We ran LAK on r2SCAN geometries on a Zn atom (bonded to 4 O; 3.65 Å from the defect) at an O vacancy holding one H (charge -1; as H on metal; the missing O was bonded to 2 Ga and 2 Zn; nearest metals Ga at 1.5 Å, Ga at 1.6 Å, Zn at 1.9 Å, Zn at 2.4 Å and Zn at 2.9 Å) in amorphous Ga-Zn oxide (Ga:Zn = 1:1) (remark: such values missed their lab check; a learned potential made the glass; metals trap two of the electrons, and in HSE06 such forms are almost never as stable as charge +1) and found that its quadrupole coupling C_Q of ⁶⁷Zn is -22.1 MHz.
When S in place of one Ta atom 3.3 Å below the Si-terminated TaSi2(10-12) surface (S relaxes off the site) is calculated with rev-vdW-DF2 (remark: a host atom moved far off its site; metastable, as a structure with a displaced host atom lies lower), the height of S above the clean surface's top atoms is -2.26 Å, the displacement of S from the lattice site is 1.17 Å, the distance from S to the nearest Si is 2.24 Å, the distance from S to the nearest Ta is 2.59 Å, the Bader charge of S is -1.15 e and the largest displacement of a host atom is 1.46 Å.
When the reaction Al(iPr-amd)(CH3)* → Al(CH3)* + iPr-amd* on Al/Ni-terminated NiAl(110) (iPr-amd: N,N'-diisopropylacetamidinate) is calculated with harmonic transition-state theory on optB88-vdW//rev-vdW-DF2 (remark: the same calculation in rev-vdW-DF2 missed its lab check on barriers; DFT didn't follow the whole path), the log10 of the forward rate constant in s⁻¹ (200 °C) is 4.2, the log10 of the forward rate constant in s⁻¹ (300 °C) is 5.8, the log10 of the forward rate constant in s⁻¹ (400 °C) is 6.9 and the log10 of the backward rate constant in s⁻¹ (300 °C, per site at unit coverages) is 8.7.
We ran r2SCAN-D4//PBE0-D3(BJ) on the gas-phase reaction SbH2(NEt2) → SbH2(NHEt) + C2H4 (remark: not checked against measurements) and found that its reaction enthalpy at 298 K is 74.8 kJ/mol.
When the CCH2CH2CCCH2CHC + O → CCH2CH2CCCHCHC + OH reaction with all species adsorbed on Ru(0001) is calculated with optB88-vdW//rev-vdW-DF2 (remark: the same calculation in rev-vdW-DF2 missed its lab check), the activation barrier from the separately adsorbed reactants is 1.62 eV.
We ran r2SCAN + transition-state theory with r2SCAN vibrations on Nb-Si divacancy in NbSi2 in P6222 (remark: this method missed its lab check on diffusion in compounds; a lower path may exist) and found that its log10 of the defect's own diffusion coefficient in cm²/s at 300 °C (in the basal plane) is -23.9.
We ran scalar-relativistic r2SCAN on an isolated pair of neutral Zn and Br atoms (lowest electronic state found, positive if the Br end is positive) and found that its dipole moment (1.2 Å apart) is 0.99 D, its dipole moment (1.3 Å apart) is 0.81 D, its dipole moment (1.4 Å apart) is 0.62 D, its dipole moment (1.5 Å apart) is 0.42 D, its dipole moment (1.6 Å apart) is 0.18 D and its dipole moment (1.8 Å apart) is -0.42 D.
When diffusion of Cu-site Ni via Cu vacancies in copper in Fm-3m, cubic (path: the lowest for long-range travel) is calculated with PBEsol (remark: a rival form or path lies close; this method missed its lab check), the lowest principal value of the saddle's elastic dipole less the ground state's orientation average (positive if it expands the crystal) is -0.8 eV, the middle principal value of the saddle's elastic dipole less the ground state's orientation average (positive if it expands the crystal) is -0.4 eV and the highest principal value of the saddle's elastic dipole less the ground state's orientation average (positive if it expands the crystal) is 6.1 eV.